{"compound": "cubic Y2O3", "space_group": "Ia-3", "system": "Pd substituting for Y (site 1 of 2), 1 in 16", "method": "PBEsol", "net magnetic moment of the simulation cell (spin only) [μB]": 1, "max. atomic spin moment m_s [μB]": 0.505}
{"compound": "orthorhombic BaAuGa2 (001) surface", "space_group": "Cmcm", "system": "slab thickness = 10.8 Å", "method": "r2SCAN+SOC", "mean density of states in a window of roughly ±0.2 eV centred on E_F [states/eV per atom]": 0.528}
{"compound": "orthorhombic Cd4Zn3Te7", "space_group": "Imm2", "system": "V_Zn^0 defect (site 3 of 3), calculated in a cell of 28 atoms", "method": "r2SCAN", "mean radial shift ⟨Δr⟩ of the defect's first neighbours (negative if inward) [Å]": -0.114, "maximum host-atom displacement [Å]": 0.148}
{"compound": "cubic MgPd2Ga", "space_group": "Fm-3m", "method": "PBEsol", "mean density of states in a window of roughly ±0.2 eV centred on E_F [states/eV per atom]": 0.394, "mean magnitude of the group velocity on the Fermi surface [10⁵ m/s]": 8.652}
{"compound": "ZrTaAlC", "space_group": "P63mc", "system": "(10-10) surface, 8.2 Å film", "method": "HSE06", "mean density of states in a window of roughly ±0.2 eV centred on E_F [states/eV per atom]": 0.403}
{"compound": "rhombohedral Ti3Mo3Al2 (10-10) surface", "space_group": "R32", "system": "slab thickness = 6.1 Å", "method": "HSE06", "vacuum work function [eV]": 3.96}
{"compound": "tetragonal CaMg4Pd2", "space_group": "P4_2/mnm", "system": "Al_Mg defect, on 1 of 16 sublattice sites", "method": "r2SCAN", "cell length a [Å]": 8.114, "c-axis length [Å]": 4.414, "mean dopant-site bond length (CN = 9) [Å]": 2.854, "atomic volume change ΔΩ/Ω_0 [%]": -1.230}
{"compound": "tetragonal Sc3RhAu2 (110) surface", "space_group": "P4/mmm", "system": "slab thickness = 9.3 Å", "method": "r2SCAN", "average nearest-neighbor distance [Å]": 2.760, "slab thickness d between the centres of the outermost atoms [Å]": 7.189, "minimum interatomic distance [Å]": 2.583}